a single Ag adatom on Au(111) under 1.5% of biaxial tension / r2SCAN+rVV10 / adatom–Au bond length (shortest) at the most stable site 2.70 angstrom / height above the topmost atom of the clean surface at the most stable adsorption site 2.00 angstrom / Bader partial charge at the energetically preferred site 0.24 e / adatom local spin magnetic moment, magnitude, by Hirshfeld analysis at the energetically most favorable site 0.00 μB / hcp versus fcc hollow energy difference, hcp minus fcc 0.024 eV